First-principles data

Compound; Symmetry; System; Functional; Largest Ti–ligand distance in the first coordination shell [Å]; Strain perpendicular to the (001) plane [%]
monoclinic intermetallic Nb2TiRe; P2/m; under biaxial strain of -2.4% in the (001) plane; PBEsol; 3.227; 3.019
monoclinic intermetallic TiTaAl6; C2/m; under biaxial strain of -2% in the (001) plane; PBEsol; 2.880; 1.244